First-principles data

| compound | symmetry | system | method | remark | result |
|---|---|---|---|---|---|
| aqueous oxidation of the SiHF-Si back bond at an edge site of an H-capped Si10 cluster modelling silicon (100), by H2O2 with HF | - | 3 further explicit waters, etchant at 1 mol/L, its parts already together, multistep oxidation | ωB97M-V/C-PCM//B3LYP-D4 | this method missed its lab check; the change with temperature is unreliable | log10(k_Eyring/s⁻¹) per bond at 80 °C with 1 mol/L pre-associated etchant -1.0 |
| gaseous WCl2Br3 | - | name: tribromodichlorotungsten | G0W0@ωB97X-D3(BJ)//ωB97X-D3(BJ) | not checked against measurements | binding energy of occupied level 7, counted from the highest, with levels of like energy grouped 11.5 eV; binding energy of occupied level 8, counted from the highest, with levels of like energy grouped 12.4 eV; binding energy of occupied level 9, counted from the highest, with levels of like energy grouped 12.7 eV; binding energy of occupied level 10, counted from the highest, with levels of like energy grouped 13.1 eV; binding energy of occupied level 11, counted from the highest, with levels of like energy grouped 13.5 eV; binding energy of occupied level 12, counted from the highest, with levels of like energy grouped 13.6 eV |
| clean InAs(001)-β2(2×4) | - | neutral C atom on As's site, 2.96 nm² cell | HSE06-D3(BJ)//r2SCAN+rVV10 | r2SCAN+rVV10 missed its lab check; a carrier lies partly on the slab's underside; its electronic state is in doubt; may include the trapping of the dopant's carrier | energy change on moving the atom from the seventh atomic layer to the outermost layer, negative if favourable -0.31 eV; segregation energy from the seventh atomic layer to the third atomic layer (a fourfold site) (negative if favourable) -0.47 eV; segregation energy from the seventh atomic layer to the third atomic layer (a threefold site next to one anion) (negative if favourable) -0.25 eV; segregation energy from the seventh atomic layer to the fifth atomic layer, negative if favourable -0.29 eV |
| monoclinic O2Zr | P21/c | N incorporated on the O sublattice paired with Ga incorporated on the Zr sublattice, charge -1, spin 1/2, on the O site with 3 Zr at a mean 2.09 Å, about C1 symmetry, nucleus: O with 3 Zr at 2.05 to 2.17 Å, 2.8 Å from the atom with the most spin | HSE | this charge is never the stable one | smallest-magnitude principal value of the ¹⁷O hyperfine tensor -6.02 MHz; ¹⁷O A-tensor eigenvalue of intermediate magnitude -6.29 MHz; principal component of A(¹⁷O) with the largest absolute value -22.4 MHz; core contribution to the ¹⁷O Fermi contact term 4.36 MHz |
| wurtzite Al0.67Sc0.33N(0001) film sandwiched between Ti-terminated TiN(111) electrodes under short-circuit conditions | - | 8 cation planes thick, ordered alloy with zigzag chains of the rarer cation, rock-salt TiN strained to fit the film, abrupt single-domain model, with Nb in place of the metal of the electrode's first plane at its top interface, polarized toward the top interface | TASK on r2SCAN+rVV10 geometries | not checked against measurements; the electrode is strained by up to 5.6% | out-of-plane electric field E_z inside the film (negative if antiparallel to P) 6.0 MV/cm |
| diamond (Fd-3m structure) in which gallium substitutes for 1.56% of the carbon atoms (2.8×10²¹ impurities per cubic centimeter) | - | periodic array of neutral dopants, at the undoped r2SCAN lattice, no spin-orbit coupling | HSE06 on r2SCAN geometries | not checked against measurements; its carriers are neither clearly free nor bound; the valence band edge is ill-defined | calculated mean energy of the minority-spin in-gap impurity band above the valence band maximum 0.48 eV; calculated lower edge of the spin-down (minority) in-gap impurity band relative to E_V 0.23 eV; calculated in-gap IB maximum, E_max − E_v (minority spin) 0.91 eV; minority-spin in-gap impurity band filling 57 %; weight of the minority-spin in-gap impurity states on the Ga site 22 %; in-gap IB weight on the NN atoms of Ga (minority spin, ↓) 31 % |
| α-quartz SiO2 | P3221 | Mg on Si's site next to interstitial Na, charge -1, atom: Na with 7 O at 2.14 to 2.74 Å and 1 Mg at 2.63 Å, part of the defect | r²SCAN | - | ground-state Bader charge of Na 0.86 e |
| O vacancy at the 180° domain wall on (010) in polar orthorhombic (Pca2₁) HfO2 | - | with the tetragonal pattern kept and the polar layers in register, charge +1, defect at (0.25, 0.25, 0.25) of the non-polar parent's cell, 4-fold O site, one defect per 53 Å² of wall | r2SCAN on r2SCAN+rVV10 geometries | not checked against measurements; uncorrected for its images' field, which can attract the wall | defect binding energy at the domain wall, where positive values favour binding 0.468 eV; abs(ΔE) between the two domains 0.001 eV |
| bare Ni(111) | - | ordered monolayer of the phosphonic acid C6H7O3P (R-PO(OH)2 → RPO3H* + ½ H2, R = phenyl), 4.81 molecules per nm², 2 per cell | r2SCAN+rVV10 on rev-vdW-DF2 geometries | not checked against measurements; uncertain by about 0.2 μB | change in spin moment of the ferromagnetic slab upon adsorption 0.2 μB per molecule |
| bare β-Ga2O3(010) | - | ordered monolayer of the carboxylic acid C9H18O2 (R-COOH → RCOO* + H*, R = octyl, H* on a surface anion), 2.91 molecules per nm², 2 per cell | rev-vdW-DF2 | this kind of calculation missed its lab check; such changes were mostly too negative | Φ_coated − Φ_uncoated (step in E_vac at zero band bending) -1.54 eV |
| Ge | - | Si at a substitutional site paired with S at a substitutional site, at the measured lattice, charge +1, spin 1/2, about Cs symmetry, nucleus: Ge with 4 Ge at 2.42 to 2.44 Å, 2.42 Å from the atom with the most spin | PBEsol on HSE06 geometries | the isotropic part lacks core polarization | isotropic component of the germanium-73 hyperfine tensor 2.36 MHz; uniaxial part (A∥ − A_iso)/2 of the Ge-73 hyperfine tensor -0.87 MHz |
| gaseous Si(OMe)3(acac) | - | name: (acetylacetonato)trimethoxysilane | PBE0-D3(BJ)//ωB97X-D3(BJ) | not checked against measurements | first vertical ionization energy 8.61 eV; first adiabatic ionization energy 7.89 eV; electron affinity (vertical) 0.27 eV; EA_adiab 0.88 eV; VDE of the anion 1.32 eV |